DFT results

r2SCAN gives orthorhombic Al₂NiCo₅Nb₄ [No. 38] a bulk modulus K of 219 GPa.

GFN1-xTB (tight binding) gives orthorhombic B₇N₄P₃ [No. 44] a bulk modulus K of 257 GPa.

r2SCAN predicts that monoclinic Lu₃YSi₄ [No. 8] has a bulk modulus K of 99 GPa.

PET-MAD-S 1.6 (machine-learned potential) predicts that monoclinic AuNa₅Br₃Cl [No. 8] has a bulk modulus K of 22 GPa.